DFT results

rev-vdW-DF2 gives the reaction N2O* → NO* + N* on Ru(0001) precovered with 9.8 O per nm² (1.02 nm² cell) (remark: this method missed its lab check on clean surfaces' barriers; the barrier may be too high, as the path starts above the reactants' lowest state) an activation barrier relative to the adsorbed reactant of 0.88 eV, an activation energy of the reverse reaction from the separately adsorbed products of 1.82 eV, an E_a,app (from the gas-phase reactant) of 0.17 eV and a transition-state energy relative to that on the clean surface, both referenced to the gas phase of 1.34 eV. RPBE//rev-vdW-DF2 gives the conversion of adsorbed CpIr(cod) into adsorbed CpIr(cyclo[CCH2CH2CHCHCH2CH2CH]) plus adsorbed H on iridium (211) (cod: 1,5-cyclooctadiene) (remark: an adsorbate's ring lies on the surface, and has nearly left its metal; the barrier may be far too high, as the path may not begin at the reactant's lowest pose) an activation barrier relative to the adsorbed reactant of 1.14 eV.